| compound | space group | functional | result |
|---|---|---|---|
| NaBa3OsO6 | R-3c | r2SCAN | unsigned on-site spin magnetic moment (Os, w/ SOC) 1.32 Bohr magnetons |
| monoclinic YSc5Se6 | C2/m, No. 12 | r2SCAN | Vzz(Y) -0.49 ×10²¹ V/m²; quadrupole asymmetry parameter for yttrium 0.28 |
| tetragonal LaScAg2 | P4/mmm, No. 123 | r2SCAN | mean atomic volume 23.3 Å³/atom |
| MgCrSn4 | I4/mcm | r2SCAN | logarithmic volume derivative of the magnetic moment 0.86; modulus of hydrostatic compression 51.4 GPa |